DFT results

r2SCAN, averaged at 300 K, over all directions predicts that ZnBe₂S₃ (zinc beryllium sulfide) (space group P3₁) has a mean hole mass of 1.06 mₑ.
r2SCAN, averaged at 300 K, over all directions gives MgZn2Be3S6 (space group Pna21) a mean hole mass of 1.16 mₑ.
r2SCAN+rVV10, averaged at 300 K predicts that TlGa₃B₄O₁₂ (space group P2/c) has a mean hole mass of 2.35 mₑ.
r2SCAN, averaged at 300 K, over all directions gives gallium(III) chloride (GaCl₃) (space group P2₁/c) a mean hole mass of 4.25 mₑ.
r2SCAN+rVV10, without spin-orbit coupling, averaged at 300 K, over all directions predicts that CsRb₂KTe₂O₆ (space group P3̄) has a mean hole mass of 1.68 mₑ.
r2SCAN, averaged at 300 K, over all directions gives LaBiGa₂O₆ (lanthanum bismuth gallium oxide) (space group Cmc2₁) a mean hole mass of 3.73 mₑ.
r2SCAN+rVV10, averaged at 300 K predicts that AlSc₂Sb₃O₁₂ (space group P2₁/c) has a mean hole mass of 1.91 mₑ.
r2SCAN+rVV10, without spin-orbit coupling, averaged at 300 K, over all directions predicts that Ba₂SiTe₂S₂ (space group P2₁/m) has a mean hole mass of 0.71 mₑ.
r2SCAN, without spin-orbit coupling, averaged at 300 K, over all directions predicts that InAsO3 (space group Pnma) has a mean hole mass of 2.71 mₑ.
r2SCAN+rVV10, averaged at 300 K predicts that Al₂TeO₆ (space group P4₂/mnm) has a mean hole mass of 1.37 mₑ.
r2SCAN, without spin-orbit coupling, averaged at 300 K, over all directions predicts that SnCd₈Mg₇Si₁₆P₃₂ (space group P2) has a mean hole mass of 1.09 mₑ.
r2SCAN+rVV10, averaged at 300 K predicts that ilmenite-type magnesium metagermanate has a mean hole mass of 3.32 mₑ.
r2SCAN, averaged at 300 K, over all directions predicts that ZnBe4S5 (space group P21) has a mean hole mass of 1.09 mₑ.
r2SCAN+rVV10, without spin-orbit coupling, averaged at 300 K, over all directions gives Cs₂GeSe₃ (space group C2/m) a mean hole mass of 2.11 mₑ.
r2SCAN+rVV10, without spin-orbit coupling, averaged at 300 K, over all directions gives Cs₂AgCl₃ (cesium silver chloride) (space group Pnma) a mean hole mass of 6.23 mₑ.
r2SCAN, averaged at 300 K, over all directions gives orthorhombic beryllium silicon nitride a mean hole mass of 1.65 mₑ.